Calculated properties

| Compound | Symmetry | System | Theory | Remark | Result |
|---|---|---|---|---|---|
| 2H-MoTe2 | P6_3/mmc | bismuth-for-tellurium substitution | r²SCAN+rVV10 with HSE06 band edges + a hydrogenic model with r²SCAN's band mass | spin-orbit coupling matters here, and is left out; this method missed its lab check | charge-state transition level (0/1−) referenced to the VBM 0.08 eV; charge-state transition level (0/1−) under the CBM 1.11 eV |
| the reaction CH2CHCC* → CHCHCC* + H* on Al/Rh-terminated RhAl(110) | - | - | r²SCAN+rVV10//rev-vdW-DF2 | not checked against measurements | reaction energy for separately adsorbed reactants and products -0.17 eV |
| cluster of 6 Ru atoms on Rh(111) | - | adsorbed without reacting with the surface | DFT-PBEsol | the same calculation in r2SCAN+rVV10 missed its lab check; its magnetic state differs between methods | energy of the heaped or upright form less the flat-lying form 0.98 eV |
| clean monoclinic HfO2(001) | - | ordered monolayer of the phosphonic acid C11H25O4P (R-PO(OH)2 → RPO3H* + H*, R = 11-hydroxyundecyl, H* on a surface anion), surface density 3.79 molecules per nm², 1 in each cell | optB88-vdW on rev-vdW-DF2 geometries | this kind of calculation missed its lab check; such changes were mostly too negative; includes a rearrangement of the surface | coating-induced vacuum level shift without band bending -1.52 eV |